In4As3P [P-43m] was studied in DFT-PBE (remark: doubtful), where its Debye characteristic temperature from elastic data equals 213.4 K.
orthorhombic Be2ZnF6 [C222, #21] was studied in SevenNet-l3i5+D3(BJ) (machine-learned potential), where its volume per atom equals 15.0 Å3/atom.
tetragonal CoIr [P4/mmm, #123] was studied in PET-OMat-S (machine-learned potential), where its modulus of rigidity (Hill average) equals 146.4 GPa, its Young's modulus (Voigt–Reuss–Hill average) equals 360.1 GPa, its VRH Poisson's ratio equals 0.230, its speed of sound (longitudinal, polycrystalline) equals 5.025 km/s, its aggregate shear-wave velocity VS equals 2.976 km/s and its Debye characteristic temperature from elastic data equals 421.6 K.
Within DFT-r2SCAN, a neutral silicon-on-germanium antisite in monoclinic RuNiGeSi [P2_1, #4] (32-atom supercell) is found to have an average outward relaxation of the first-neighbor shell around the defect of -0.033 Å and a displacement d_max of the most displaced host atom of 0.077 Å.
Within DFT-PBE, CaMg3O4 [Pm-3m] (remark: doubtful) is found to have an energy of mixing ΔE_mix (reference states: CaO and MgO, both in space group Fm-3m) of 131.0 meV atom⁻¹.
Within BLYP, the tetragonal W2Mo (001) surface [I4/mmm, #139] (4.7-Å-thick slab) (remark: doubtful: it includes the strain energy of another functional's geometry) is found to have a surface energy per unit area of 3.51 J m-2.
Within DFT-r2SCAN, the 3C-SiC (110) surface (7.7 Å slab, dangling bonds saturated with H) is found to have a slab thickness between the outermost non-H nuclei of 6.127 Å and a minimum pair distance r_min (H atoms omitted) of 1.864 Å.
Within HSE06@PBE, an isolated sheet of monoclinic ordered MoTe1.5S0.5 [Cm, #8] (layer count 2) (remark: doubtful) is found to have a CBM depth below vacuum of 4.17 eV.